Simulation summary

* Cu$_3$Na$_3$P$_2$ (space group R$\bar{3}$m): DFT-r2SCAN energy of formation -0.4 eV/atom
* Ni$_3$O$_4$ (space group Cmmm): r²SCAN+U energy of formation -1.1 eV/atom
* GaInMgO$_4$ (space group P4$_1$22): r²SCANh energy of formation -2.3 eV/atom
* Ba$_3$B$_2$N$_4$ (space group P2$_1$2$_1$2$_1$): DFT-r2SCAN energy of formation -1.2 eV/atom
* CuInVO5 (space group P21/c): r²SCAN+U energy of formation -1.9 eV/atom
* TaZr$_2$C$_2$ (space group R$\bar{3}$m): DFT-r2SCAN energy of formation -0.8 eV/atom
* defect chalcopyrite Ga$_2$MnSe$_4$: r²SCAN+rVV10 energy of formation -0.8 eV/atom
* VNa$_3$OS$_3$ (space group Pnma): r²SCAN+rVV10 energy of formation -1.6 eV/atom